DFT results

B2PSb (R3m), at 8 GPa; r2SCAN (remark: without LO-TO splitting); top zone-centre optical mode 813 cm⁻¹
CoAg2Al (P3m1), magnetic ordering: ferromagnetic; PBE; cell volume per atom 15.4 Å³/atom
ordered TlGaS0.25Se1.75 (Pm); HSE03; computed minimum direct band gap 0.412 eV
ordered InSe0.75S0.25 (P-6m2); PBE+D3(BJ); electron band mass 0.08 m₀
pyrite-type PtSb2; PBEsol; min. optical phonon freq. at Γ (imag. as negative) 74.01 cm⁻¹
ZrSiO4 (C2), P = 4 GPa; PBEsol; computed E_gap 4.52 eV; vs experimental value: ZrSiO4 (body-centred tetragonal, I41/amd) at ambient pressure: band gap = 6.5 eV (approximate experimental value)
CsWN2F (P4/mmm); PET-MAD-S 1.6 (machine-learned potential); formation energy per atom -0.78 eV per atom
ordered Zr0.25Ti0.75Si0.75Ge0.25 (Pm), (001)-plane biaxial strain: +3.6%, cell clamped out of plane; r2SCAN; mean NN distance 2.595 Å; shortest Ti nearest-neighbour distance 2.621 Å; distance from titanium to the furthest atom in its first coordination sphere 2.988 Å
W2MoGeSi5 (Fmm2); LDA (remark: doubtful); electronic DOS in a window of about ±0.2 eV centered on the Fermi energy 0.095 states/eV per atom
Mn2AuAl (Pmmm); WC; electronic DOS in a window of about ±0.2 eV centered on the Fermi energy 0.802 states/eV per atom; average vF 3.115 10⁵ m/s; spin polarization around the Fermi energy -42.80 %; largest local magnetic moment (spin contribution) 2.805 μ_B
FeOCl (P2/c), -0.5% [100] uniaxial strain; HSE03 (remark: doubtful: it includes the strain energy of another functional's geometry); strain energy Es -1.665 meV per atom
ordered GeZr0.5Ti0.5O3 (P4mm); MACE-MPA-0 (machine-learned potential); cell volume per atom 13.6 Å³/atom